Simulation summary

the gas-phase protolysis Hf(CH3O)2(NH2)2 + NH3 → Hf(CH3O)(NH2)3 + CH3OH by transition-state theory with Eckart tunneling on r2SCAN-D4//ωB97X-D3(BJ) (remark: the same calculation in ωB97M-V missed its lab check on rates) → log10(k_∞/cm³ molecule⁻¹ s⁻¹) at 100 °C -19.5, log10(k_∞/cm³ molecule⁻¹ s⁻¹) at 200 °C -17.1, log10(k_∞/cm³ molecule⁻¹ s⁻¹) at 300 °C -16.0, log10(k_∞/cm³ molecule⁻¹ s⁻¹) at 400 °C -15.5
bare monoclinic HfO2(001), C atom (in C5HF6O2; bonded to H and 2 C) of reacted hexafluoroacetylacetone (enol) (split into C5HF6O2 (on Hf and O) and H (on O)), coverage 0.95 per nm² by HSE06 ΔSCF on r2SCAN+rVV10 geometries (remark: its lab check passed, but had no case like this; the surface is metastable, as it has a lower form; other products may be lower) → C 1s core-level binding energy (CLBE, from the surface's pre-adsorption vacuum level, aligned to one measured peak) 289.55 eV
the reaction H2O* + Br* → HBr* + OH* on Mo/Si-terminated tetragonal MoSi2(110) by r2SCAN+rVV10//rev-vdW-DF2 (remark: the same calculation in rev-vdW-DF2 missed its lab check; the top lies below the separated reactants or products) → E_a relative to separately adsorbed reactants 0.90 eV
zinc-blende GaP, hafnium–vacancy complex (Hf(Ga)–V(Ga)), in the lowest form on its migration path by HSE (remark: a rival form or path lies close; not checked against measurements) → minimum eigenvalue of the elastic dipole tensor P(q = -2), electron chemical potential at the VBM (positive for a defect that expands the host) -7.7 eV, intermediate principal value of the force dipole tensor (elastic dipole, positive for dilation of the crystal) in the -2 charge state, E_F at the valence band top -3.1 eV, most positive principal value of the elastic dipole tensor for charge state -2, Fermi level pinned at the VBM (positive for an expansive defect) 0.0 eV
reaction HfCpCl3(g) + 5/9 Si3H8(g) → HfSi(s) + 5/9 CpH(g) + 2/3 SiCl2(g) + 10/9 C2H4(g) + 5/3 HCl(g) by RPBE//rev-vdW-DF2 (remark: this method missed its lab check, putting depositions too far uphill) → ΔE_elec of reaction 3.31 eV, free energy of reaction, ΔG_r, at 200 °C and a partial pressure of 1 bar for each gas 1.85 eV, free energy of reaction, ΔG_r, at 300 °C and a partial pressure of 1 bar for each gas 1.54 eV, free energy of reaction, ΔG_r, at 400 °C and a partial pressure of 1 bar for each gas 1.23 eV
initially bare NbN(100) after substitution of 10.3 N/nm² by O, 0.78 nm² cell by r2SCAN+rVV10 (remark: a rebuilt layer, which a real surface needn't reach) → Q_Bader (mean, before modification) of surface Nb that ends up bonded to 1 added O 1.63 e, Q_Bader (mean, after modification) of surface Nb bonded to 1 added O 1.46 e, pre-modification average Nb–N back-bond distance (bonds that remain unbroken) at surface Nb sites that bind 1 added O 2.228 angstrom, ⟨d(Nb–N)⟩ of the intact back bonds after modification for surface Nb bonded to 1 of the added O atoms 2.227 angstrom
transition state of the gas-phase protolysis Al(N(CH3)2)3 + CH3SH → Al(N(CH3)2)2(CH3S) + HN(CH3)2, singlet path by ωB97X-D3(BJ) → imaginary frequency magnitude 710 cm-1, sum of Hirshfeld charges on the atoms of the first reactant -0.09 e
clean (111) surface of copper, N atom (bonded to 2 C and As; one of 2 alike) of intact adsorbed As(NMe2)3, coverage 1.14 per nm² by PBEsol ΔSCF on r2SCAN+rVV10 geometries (remark: its lab check passed, but had no case like this; the hole is probably overscreened in this small cell) → binding energy of the N 1s photoemission line (zero at the Fermi level, calibrated using one measured line) 398.98 eV
aqueous cleavage of the Si-Si bond of SiH(OSiH3)(SiH3)-SiH3 (a cluster model of silicon's native oxide) by OH⁻ with N(CH3)4⁺, 3 further explicit waters, etchant at 1 mol/L, its parts already together, associative path by LC-ωPBE-D3(BJ)/SMD//B3LYP-D4 (remark: this method missed its lab check; rough, as its top isn't a saddle) → overall free-energy barrier ΔG‡ (25 °C, largest climb from the reactants or any earlier minimum) 27.5 kJ/mol, common logarithm of the transition-state theory (TST) rate per bond per second with 1 molar pre-associated etchant at 25 °C 8.0
water attack on cluster-modeled In₂O₃ (In(OH)F(H₂O)-OIn(OH)₂(H₂O)) with In-O bond rupture in aqueous solution, 3 further explicit waters, in pure water, hydrolysis by PBE0-D3(BJ)/SMD//B3LYP-D4 (remark: this method missed its lab check; includes the metal's uptake of water; the metal may hold too few waters; forms with a further bridge, which can be much lower, were left out) → Gibbs free energy of the reactant complex relative to the separated reactants at 25 °C -49.0 kJ/mol, transition-state Gibbs energy with respect to the separated reactants (In–O scission, 25 °C) -19.6 kJ/mol, Gibbs free energy of the product complex relative to the separated reactants at 25 °C -20.2 kJ/mol
InGaZnO₄ in the amorphous phase, In atom (with a share of the trapped electrons; neighbours O at 2.21, 2.25, 2.26 and 2.28 Å; nearest metal In at 2.83 Å; 1.59 Å from the defect) at an O vacancy with one H 3.5 Å away (charge -1; as H on metal; the missing O was bonded to 3 In and 1 Ga; the metals nearest to the vacant site are In at 1.6 Å, In at 1.8 Å, In at 2.2 Å, Zn at 3.5 Å and Ga at 3.6 Å) by LAK on r2SCAN geometries (remark: such values missed their lab check, which had only other elements; a learned potential made the glass; metals trap two of the electrons, and in HSE06 such forms are almost never as stable as charge +1) → C_Q(¹¹⁵In) -219 MHz, η_Q 0.42
Fe replacing Ga, plus added H, near the interface of an amorphous SiO₂ layer on amorphous InGaZnO₄, 2.6 Å into the amorphous InGaZnO4 from interface 1 by HSE (remark: one site in one model; a metastable level; the glass itself may hold the carrier; includes a wider rearrangement of the stack; not checked against measurements) → thermodynamic transition level ε(+3/+2) relative to the valence band maximum of amorphous InGaZnO₄ 0.53 eV, thermodynamic transition level ε(+2/+1) relative to the valence band maximum of amorphous InGaZnO₄ 0.53 eV